Simulation summary

| Compound | Space group | Method | Remark | Energy of formation [eV per atom] |
|---|---|---|---|---|
| BeHgZnTe₃ | Imm2 | DFT (LDA) | doubtful: it includes the strain energy of another functional's geometry | -0.26 |
| Ti₂PdAl₃ | R3̄m | DFT-r2SCAN | - | -0.62 |
| TaV₅Sn₆ | Immm | PET-MAD-S 1.6 (machine-learned potential) | - | -0.05 |
| TiPtTe₄ | P3̄m1 | DFT (LDA) | - | -0.56 |
| RbRuF₆ | R3̄m | DFT (LDA) | doubtful: it includes the strain energy of another functional's geometry | -2.30 |
| PbGe₃Si₆ | Imm2 | r2SCAN+rVV10 | doubtful: it includes the strain energy of another functional's geometry | 0.12 |
| InAlNSb | R3m | DFT (LDA) | doubtful: it includes the strain energy of another functional's geometry | -0.14 |
| C₅Si₃ | Cm | DFT-r2SCAN | - | 0.07 |
| Ba₃Mg₂CdO₆ | C2 | vdW-DF-cx | doubtful: it includes the strain energy of another functional's geometry | -2.48 |
| Cs₂Li₂Cd₂Se₃S | C2 | PET-MAD-S 1.6 (machine-learned potential) | - | -1.26 |
| Ga₆PSb₅ | Pmm2 | mBEEF | doubtful: it includes the strain energy of another functional's geometry | -0.21 |
| Rb₄Pd₂SeS₃ | Cm | MACE-MPA-0 (machine-learned potential) | - | -0.88 |
| MgLi₂SiSSe₃ | Cm | DFT (LDA) | - | -1.04 |
| InGa₃Al₂P₆ | Cm | DFT-PBEsol | - | -0.42 |
| TlAsSe₂ | R3m | MACE-MPA-0 (machine-learned potential) | - | -0.24 |
| TaNiGe | Pnma | DFT (LDA) | - | -0.51 |
| Sr2CaInN | P4/mmm | LAK | - | -0.60 |
| LuFClI | R3m | HSE06+D3(BJ) | - | -2.85 |
| Rb₂LiAlH₆ | P3̄m1 | DFT-PBEsol | - | -0.31 |
| BaInGeH | P3m1 | PET-OMAD-S (machine-learned potential) | - | -0.48 |
| Pd2InAl | P4/mmm | TPSS | - | -0.71 |
| ZnGeS2 | R3m | SOGGA11 | doubtful: it includes the strain energy of another functional's geometry | -0.22 |
| Au5Cu | P-62m | DFT-HSE06 | doubtful: it includes the strain energy of another functional's geometry | -0.01 |
| Mg6LaTi | P4/mmm | DFT (LDA) | not the ground state; doubtful | 0.08 |
| CuAuAgIn | I4̄m2 | RPA@r2SCAN | - | -0.10 |
| Heusler YAu₂In | - | RPA@r2SCAN | - | -0.75 |
| Au₂AgCu | P4/mmm | DFT-r2SCAN | - | -0.07 |
| Ni₅Al₃ | Cmmm | DFT-HSE06 | doubtful: it includes the strain energy of another functional's geometry | -0.60 |
| MgHfIrZn | F4̄3m | DFT-PBEsol | - | -0.46 |
| InGaPSb | Cc | DFT-PBEsol | - | -0.17 |
| LuPd2Ge2 | I4/mmm | DFT-HSE06 | doubtful: it includes the strain energy of another functional's geometry | -0.87 |
| HfPd₂Si₂ | I4/mmm | DFT-PBEsol | - | -0.77 |